When the (11-20) facet of YLaS2 (space group No. 166) (5.9 Å film) is calculated with r2SCAN+SOC, the mean density of states in a window of roughly ±0.2 eV centred on E_F is 0.558 states/eV per atom.